According to r2SCAN+rVV10, initially bare tetragonal SrTiO3(001), SrO-ended, after adsorbing 7.4 HBr per nm² (1.21 nm² cell) (remark: a rebuilt layer, which a real surface needn't reach; from a provisional projection) has an average Br-Sr ICOHP for added Br bonded to 2 Sr (at least one of them more than 0.6 Å above the Br) of -1.06 eV and a mean Br–Sr bond index ICOBI for added Br located more than 0.6 Å below the topmost of its 2 bonded Sr of 0.17. At the HSE06 on r2SCAN+rVV10 geometries level, polar orthorhombic (Pca21) ZrO2 with Ga on 6.25% of the cation sites and compensating vacancies on 1.56% of the O sites (clamped to the polar phase's (001) plane at -1% biaxial strain, in its own lowest orientation, one quasi-random Zr30Ga2O63 cell) (remark: not checked against measurements) shows an offset of the highest occupied level from that of the polar Pca2_1 film, aligned at the anions of 0.00 eV and a CBM relative to the polar Pca21 film's CBM, anion-aligned of 0.00 eV. At the r2SCAN on r2SCAN+rVV10 geometries level, a free-standing Hf0.5Zr0.5O2 slab (parent phase: tetragonal P42/nmc, orientation: (001), cation layers: 8) (3.6 x 3.6 x 5.2 Å reference cell for hkl, interleaved Hf and Zr planes, top and bottom surfaces each with 2 H2O adsorbed per 26 Å² cell) (remark: the same calculation in r2SCAN+rVV10 missed its lab check; it may have no barrier to the lower form; only metastable) shows an E_surf (mean of both faces, relative to the crystal and free H2O at 0 K) of -0.02 J/m2 and a reaction energy per H2O taken up by the bare film (negative if exothermic) of -1.158 eV. At the r2SCAN-D4//ωB97X-D3(BJ) level, the gas-phase dissociation SeH(NEt2) → Se(NEt2) + H (remark: not checked against measurements) shows a bond dissociation energy (BDE) at 0 K of 2.59 eV. According to one-shot HSE06 on r2SCAN+rVV10 orbitals and geometries, a Pbcn SnO2 (100) slab model (α-PbO2 prototype, 2 cation layers, no substrate) (orientation given in the axes of a 4.7 × 5.7 × 5.2 Å cell, both faces clean) (remark: not checked against measurements) has an E_surf (mean of both faces) of 1.71 J/m2, an energy relative to bulk rutile (P42/mnm) of 1656.3 meV per cation and a ΔE_bulk of the parent crystal vs. rutile (P42/mnm) of 59.5 meV per cation. At the RPBE on r2SCAN geometries level, the Cr_Ru defect in RuTi (Pm-3m) (Δμ_i ≤ 0 and vacancy E_f ≥ 0 as the only bounds on the rich limits, no limits from other compounds) (remark: not checked against measurements) shows a heat of solution of bulk chromium at the Ru-rich limit of 1.17 eV and a heat of solution of bulk chromium at the Ti-rich limit of -0.32 eV. According to r2SCAN+rVV10 on rev-vdW-DF2 geometries, an ordered monolayer of the alkyne C6H10 (C-H* + R-C≡CH → C-CH=CHR*, R = butyl) on diamond(111), with one H on each top C atom (3.65 molecules per nm², 1 per cell) (remark: this kind of calculation missed its lab check; such changes were mostly too negative) has a coating-induced work function change Δφ from the vacuum level shift under flat-band conditions of -0.43 eV. At the transition-state theory with Eckart tunneling on ωB97M-V//ωB97X-D3(BJ) level, the homogeneous gas-phase protolytic reaction between GeHI3 and HI producing GeI4 and H2 (remark: this method missed its lab check on rates) shows a high-pressure-limit log₁₀(reaction efficiency per collision) at 100 °C of -29.3, a high-pressure-limit log₁₀(reaction efficiency per collision) at 200 °C of -24.0, a high-pressure-limit log₁₀(reaction efficiency per collision) at 300 °C of -20.5 and a high-pressure-limit log₁₀(reaction efficiency per collision) at 400 °C of -18.0. At the LAK on r2SCAN geometries level, an O atom (bonded to 2 Ga and 1 Zn; 3.49 Å from the defect) at an O vacancy (charge +2; the missing O was bonded to 2 Ga and 1 Zn; nearest metals Ga at 2.1 Å, Zn at 2.6 Å, Zn at 3.0 Å, Ga at 3.3 Å and Zn at 3.4 Å) in a-Ga-Zn-O (cation ratio Ga:Zn = 1:5) (remark: such values missed their lab check; a learned potential made the glass) shows a ¹⁷O quadrupolar coupling constant C_Q of 4.97 MHz. According to LAK on r2SCAN geometries, substitutionally In-doped MgZnO2 (Pmc21, 12.5% of Zn sites, 2.6×10²¹ cm⁻³) (non-SOC calculation, ordered alloy host at its undoped r2SCAN lattice constants, periodic neutral impurity array) (remark: not checked against measurements) has a shift of the valence band maximum on doping, referenced to the host atomic cores of -0.106 eV, a fraction of spectral weight preserved at the valence band edge of 94 %, an In character of the VBM of 0.3 %, an energy shift of the bottom of the conduction band on doping, with the cores of the host atoms lined up of -0.382 eV, a conduction-band-edge spectral weight after doping of 96 % and an In share of the CB edge of 18 %. According to harmonic transition-state theory on optB88-vdW//rev-vdW-DF2, the reaction Ir(C2H4)2(acac)* → Ir(C2H4)2* + acac* on Ir(211) precovered with 7.7 CO per nm² (1.82 nm² cell, acac: acetylacetonate) (remark: the same calculation in rev-vdW-DF2 missed its lab check on clean surfaces' barriers; the barrier may be too high, as the path starts above the reactants' lowest state; DFT didn't follow the whole path; may be too fast, as any rise to the separated fragments isn't counted) has a 200 °C forward rate constant, log10(k/s⁻¹) of 7.4, a 300 °C forward rate constant, log10(k/s⁻¹) of 8.4, a 400 °C forward rate constant, log10(k/s⁻¹) of 9.1 and a log10 of the unblocked reaction probability per gas-surface encounter at 300 °C (no blocking by the layer) of -2.4. At the HSE06 on r2SCAN geometries level, an O atom (neighbours Ga at 1.79 Å (which has 3 O), Ga at 2.07 Å (5 O), In at 2.13 Å (4 O); 2.61 Å from the defect) at an O vacancy with one H 3.9 Å away (charge 0; as H on metal; the missing O was bonded to 1 In and 2 Ga; the metals nearest to the vacant site are Ga at 1.8 Å, In at 1.8 Å, Ga at 2.3 Å, In at 3.3 Å and Ga at 3.5 Å) in a-In-Ga-O (cation ratio In:Ga = 1:5) (remark: not checked against measurements; a learned potential made the glass; this form is never the stable one in HSE06) shows a ¹⁷O Fermi contact term of -16.5 MHz, a principal ¹⁷O HFCC (smallest in magnitude) of -4.1 MHz, a ¹⁷O hyperfine principal value (intermediate in magnitude) of -4.6 MHz and a principal value of A(¹⁷O) with the largest magnitude of -40.9 MHz.